Simulation summary

## YScN₂(110) surface [P4/mmm], 11.8 Å film
DFT-PBEsol results
remark: doubtful: it includes the strain energy of another functional's geometry
surface energy γ: 1.07 J m-2

## Hf₄C₃N [Pm3̄m], neutral oxygen interstitial, 32-atom cell, from the pure elements
DFT (r2SCAN) results
remark: doubtful
formation energy: 0.42 eV